rev-vdW-DF2//r²SCAN+rVV10 predicts that the reaction O-H* + Ru(EtCp)2 → O-Ru(EtCp)* + EtCpH (Ru(EtCp)2 = bis(ethylcyclopentadienyl)ruthenium) at a full inhibitor layer of trimethoxy(propyl)silane (bound by Si(nPr)(OMe)3 + H* → SiC5H13O2* + CH4O; 2.8 per nm²), less one molecule per cell, on a-SiO2 with a surface OH coverage of 4.1 per nm² (1.45 nm² cell) (remark: not checked against measurements; one patch of a glass that a learned potential made; the slab has a lower form) has a ΔE‡ relative to the separated reactants of 1.62 eV, a reaction barrier from the adsorbed state of 2.37 eV, an E(adsorbed products) − E(separated reactants) of 0.82 eV and an energy of the separated products relative to the separated reactants of 2.16 eV.